Computed values

Formula & Space group & Case & Method & Result \\
\hline
orthorhombic AgY$_5$Zn$_2$ & #69 & La at the Y position (15-fold site), 1 of 20 replaced & HSE06 hybrid DFT & substitutional energy 0.21 eV \\
rhombohedral As$_2$Au$_3$KNa$_2$ & #166 & - & SG4 & E$_f$ -0.36 eV per atom \\
orthorhombic CrHfSi & #62 & (0 1 0) slab, thickness t = 3.4 Å & r2SCAN meta-GGA & ⟨d$_{NN}$⟩ 2.308 angstrom; height difference between the highest and lowest nuclei in the film 2.113 angstrom; minimum atomic pair distance r$_{min}$ 1.905 angstrom \\
monoclinic Ge$_3$Ni$_2$O$_8$ & #12 & (1 0 0) slab, thickness t = 14.1 Å & TASK & largest atomic spin magnetic moment 1.718 μB \\
NaGeBiTe3 & P3m1 & - & OFR2 & electron effective mass m* 0.19 m0 \\
orthorhombic Ag$_2$Br$_2$SSr$_2$Te & #74 & - & DFT (PBEsol) & E$_f$ -1.24 eV per atom \\
cubic CuHfInPt & #216 & (1 1 0) slab, thickness t = 9.1 Å & DFT (PBEsol) & electron work function 4.30 eV \\
monoclinic AgNi$_3$Pt$_2$Rh$_3$ & #8 & - & r2SCAN+rVV10 & net magnetization 0.75 μB/atom \\